AlCl/W(110)
functional: optB88-vdW//rev-vdW-DF2
remark: the same calculation in rev-vdW-DF2 missed its lab check
chemisorption or physisorption energy (negative if bound): -2.75 eV
formation energy relative to Al(s), HCl(g) and H$_{2}$(g): -2.55 eV

one antimony atom on free-standing monolayer 1H-WS$_{2}$ with a vacancy of one tungsten and all its six sulfur neighbours
functional: r²SCAN+rVV10
remark: not checked against measurements; the empty opening is metastable; the atom falls into the opening, which then holds it; leaving the opening costs more
barrier to cross the sheet from its landing position: 0.00 eV

gaseous MoSF⁺, triplet, cation of: fluorosulfidomolybdenum
functional: B2GP-PLYP-D3(BJ)//ωB97X-D3(BJ)
remark: the singlet is spin-contaminated, so the true gap is probably about twice this; spin-contaminated
E(singlet) − E(triplet): 0.07 eV

amorphous indium gallium zinc oxide with an atomic ratio of In:Ga:Zn = 10:1:1, In atom (bonded to 5 O at 2.07 to 2.28 Å) (the lower in coupling of 2 such), pristine, quenched model 1
functional: r²SCAN with semicore states
remark: such values missed their lab check, which had only other elements; a learned potential made the glass
¹¹⁵In NMR quadrupolar coupling parameter C_Q: 151 MHz

gas-phase dissociation HfMe(OMe)⁺ → HfMe⁺ + OCH3
functional: ωB97M-V//ωB97X-D3(BJ)
remark: not checked against measurements; spin-contaminated
energy of dissociation at 0 K: 5.21 eV

amorphous GaF$_{3}$, reaction Ga* + 3 F* + 3 Sn(acac)2(g) → Ga vacancy + Ga(acac)3(g) + 3 SnF(acac)(g) at a top Ga atom (originally bonded to 5 F), 1.39 nm² surface cell
functional: RPBE//r²SCAN+rVV10
remark: r2SCAN+rVV10 missed its lab check on which materials etch; one site of one small amorphous model
total reaction energy per atom removed: -0.18 eV

the gas-phase reaction Hf(N(CH3)2)4 + SiH(NH2)3 → HfH(N(CH3)2)3 + Si(NH2)3(N(CH3)2), second reactant: a molecular model of a hydride on nitride; surface modeled: silicon nitride
functional: collision-limit rate theory on ωB97M-V//ωB97X-D3(BJ)
remark: not checked against measurements; no saddle was found, and the real rate may be far lower
base-10 logarithm of an upper bound on the probability of reaction per collision (100 °C, high-pressure limit): -3.6
base-10 logarithm of an upper bound on the probability of reaction per collision (200 °C, high-pressure limit): -2.9
base-10 logarithm of an upper bound on the probability of reaction per collision (300 °C, high-pressure limit): -2.5
base-10 logarithm of an upper bound on the probability of reaction per collision (400 °C, high-pressure limit): -2.1

dissociative electron ionisation of an isolated GaBr$_{3}$(C$_{2}$H$_{4}$) molecule into GaBr$_{3}$⁺, neutral C$_{2}$H$_{4}$ and 2 outgoing electrons
functional: B2GP-PLYP-D3(BJ)//ωB97X-D3(BJ)
remark: not checked against measurements
E$_{th}$ (thermochemical, 0 K): 10.77 eV